Simulation summary

## TaRuCu2 (space group I4/mmm), Ni substituting for Ru, 1 in 9
SevenNet-l3i5 (machine-learned potential) results
substitutional energy: -0.2 eV

## FeGa (space group R3̄m, No. 166), substitutional Ru impurity at the Fe site (site 1 of 3), 1/13 substitution
r²SCAN results
substitutional energy: 0.3 eV

## MgCd₃Hg₃S₇ (space group P1, No. 1), substitutional Al impurity at the Hg site (site 1 of 3), 1/6 substitution
MACE-MPA-0 (machine-learned potential) results
substitutional energy: -2.0 eV

## Sc5FeZn4 (space group P4/mmm), Al substituting for Zn (next to 8 Sc and 6 Zn), 1 in 16
HSE results
substitutional energy: -0.2 eV

## SbAsS3 (space group Pnma), Pb substituting for Sb, 1 in 8
r2SCAN+rVV10 results
remark: doubtful: the cells may differ in a second way, such as a distortion that only some of them made, so their differences needn't come from the stated change
substitutional energy: -0.1 eV

## Mo₃Co₃Al₂ (space group R32, No. 155), substitutional In impurity at the Al site, 1/8 substitution
GGA-PBEsol results
substitutional energy: 1.2 eV

## Pt5AgSi (space group P4/mmm), Al substituting for Si, 1 in 4
r²SCAN results
substitutional energy: 0.2 eV

## Mo2RhCo5 (space group Amm2), Nb substituting for Mo (site 1 of 2), 1 in 8
r²SCAN results
remark: doubtful
substitutional energy: -0.7 eV